Simulation summary

Within r²SCAN, monoclinic Ga3B15P16O2 (space group Cm) (middle pair) is found to have a shortest O–O distance of 4.969 angstrom.